Formula & Space group & Method & Remark & Result \\
\hline
InZrRuO$_6$ & P312, No. 149 & r2SCAN+U & - & maximum on-site magnetic moment 1.64 Bohr magnetons; net magnetization 0.00 T; energy of the lowest non-ferromagnetic order relative to the ferromagnetic state -45 meV per magnetic atom \\
V$_4$SiAs$_4$ & P2$_1$/m, No. 11 & r2SCAN+rVV10 & - & maximum on-site magnetic moment 1.43 Bohr magnetons; net magnetization 0.00 T; magnitude of the spin polarization at the Fermi level 15 % \\
CoMn$_2$O$_5$ & P$\bar{1}$, No. 2 & r2SCAN+U & - & maximum on-site magnetic moment 2.59 Bohr magnetons; net magnetization 0.43 T; energy of the lowest non-ferromagnetic order relative to the ferromagnetic state -42 meV per magnetic atom \\
LiZn$_2$FeTe$_4$ & I$\bar{4}$2m, No. 121 & r2SCAN+rVV10 & - & maximum on-site magnetic moment 3.58 Bohr magnetons; net magnetization 0.00 T; energy of the lowest non-ferromagnetic order relative to the ferromagnetic state -90 meV per magnetic atom \\
AgBiRuO$_4$ & P$\bar{1}$, No. 2 & r2SCAN+rVV10 & - & maximum on-site magnetic moment 1.05 Bohr magnetons; net magnetization 0.00 T; energy of the lowest non-ferromagnetic order relative to the ferromagnetic state -16 meV per magnetic atom \\
La$_2$Fe$_3$Sn$_5$ & I$\bar{4}$2m, No. 121 & r²SCAN & - & maximum on-site magnetic moment 2.70 Bohr magnetons; net magnetization 0.00 T; magnitude of the spin polarization at the Fermi level 0.00 %; energy of the lowest non-ferromagnetic order relative to the ferromagnetic state -9 meV per magnetic atom \\
Mn$_3$Ni$_{14}$Be$_8$Si$_3$ & P4/nmm, No. 129 & r²SCAN & - & maximum on-site magnetic moment 3.68 Bohr magnetons; energy of the lowest non-ferromagnetic order relative to the ferromagnetic state -105 meV per magnetic atom \\
Ti$_6$IrCu & F4$_1$32, No. 210 & r²SCAN & the magnetic order is undecided & maximum on-site magnetic moment 0.38 Bohr magnetons; net magnetization 0.00 T; magnitude of the spin polarization at the Fermi level 2 %; energy of the lowest non-ferromagnetic order relative to the ferromagnetic state -3 meV per magnetic atom \\
Nb$_2$Mn$_2$Al & C2/m, No. 12 & r²SCAN & - & maximum on-site magnetic moment 3.00 Bohr magnetons; net magnetization 0.00 T; magnitude of the spin polarization at the Fermi level 0.00 %; energy of the lowest non-ferromagnetic order relative to the ferromagnetic state -159 meV per magnetic atom \\
ZrTcO4 & P2/c & r²SCAN & - & maximum on-site magnetic moment 1.68 Bohr magnetons; net magnetization 0.00 T; energy of the lowest non-ferromagnetic order relative to the ferromagnetic state -36 meV per magnetic atom \\
C4 Mn1 Ti3 & Pm$\bar{3}$m & r²SCAN & the magnetic order is undecided & maximum on-site magnetic moment 2.68 Bohr magnetons; net magnetization 0.44 T; magnitude of the spin polarization at the Fermi level 13 %; energy of the lowest non-ferromagnetic order relative to the ferromagnetic state 2 meV per magnetic atom \\
SrTi$_2$H$_6$ & P$\bar{1}$, No. 2 & r²SCAN & - & maximum on-site magnetic moment 0.36 Bohr magnetons; net magnetization 0.00 T; magnitude of the spin polarization at the Fermi level 0.00 %; energy of the lowest non-ferromagnetic order relative to the ferromagnetic state -16 meV per magnetic atom \\
Ti$_3$S$_4$F & P$\bar{3}$c1, No. 165 & r2SCAN+rVV10 & the magnetic order is undecided & maximum on-site magnetic moment 0.56 Bohr magnetons; net magnetization 0.00 T; magnitude of the spin polarization at the Fermi level 0.00 %; energy of the lowest non-ferromagnetic order relative to the ferromagnetic state -1 meV per magnetic atom \\
Nb$_7$Fe$_6$B$_8$ & P6/m, No. 175 & r²SCAN & - & maximum on-site magnetic moment 1.83 Bohr magnetons; net magnetization 0.00 T; magnitude of the spin polarization at the Fermi level 0.00 %; energy of the lowest non-ferromagnetic order relative to the ferromagnetic state -88 meV per magnetic atom \\
Cu$_3$HgMnSbO$_6$ & C2, No. 5 & r2SCANh & - & maximum on-site magnetic moment 4.28 Bohr magnetons; net magnetization 0.00 T; energy of the lowest non-ferromagnetic order relative to the ferromagnetic state -1 meV per magnetic atom \\
BaMnCrO$_6$ & P$\bar{1}$, No. 2 & r2SCAN+U & the magnetic order is undecided & maximum on-site magnetic moment 2.70 Bohr magnetons; net magnetization 0.27 T; energy of the lowest non-ferromagnetic order relative to the ferromagnetic state 0.0 meV per magnetic atom \\